Computed values

| compound | symmetry | method | bulk elastic modulus [GPa] |
|---|---|---|---|
| As₂GaKSr₄Te₃ | P4₂/m | r2SCAN+rVV10 | 32 |
| ZnBeAlPN4 | P21/c | r²SCAN | 209 |
| Bi₂Na₇Nb₅O₂₁ | R3 | r²SCAN | 124 |
| MnAu3Sn4 | P63mc | r²SCAN | 82 |
| O₆SnSr₃ | P2₁/c | r²SCAN | 101 |
| Bi₄CsHf₁₂RhZn₃ | Amm2 | r2SCAN+rVV10 | 64 |
| AgF₂NbO₂ | Cmmm | r²SCAN | 85 |
| ordered W₆PoSe₅.₅S₅.₅ | P3 | r2SCAN+D4 | 50 |
| In5Os(BO3)6 | P321 | r²SCAN | 183 |
| Ge₄Sb₄Ti₃W | P4/nmm | r²SCAN | 117 |
| TiTa3C4 | Pm-3m | r²SCAN | 323 |
| Na2ZnCoO4 | P2/c | r²SCAN | 129 |
| GeSe2 | Fd-3m | r2SCAN+rVV10 | 49 |
| Ga₂S₂Si | R3m | r2SCAN+D4 | 39 |
| BSi₅W₃ | Cmcm | r²SCAN | 248 |
| Sr4MgSiTe2Se | P63/mmc | r2SCAN+rVV10 | 41 |